Q: What does HSE06-D3(BJ)//r2SCAN+rVV10 give for the reaction O-H* + SiH3(NiPr2) → O-SiH2(NiPr2)* + H2 (first ligand exchange) on OH-covered a-SiO2 with 4.1 OH sites per nm² (1.45 nm² cell) (remark: not checked against measurements; one patch of a glass that a learned potential made)?
A: The binding energy of the reactant to the surface (negative if bound) is -1.17 eV.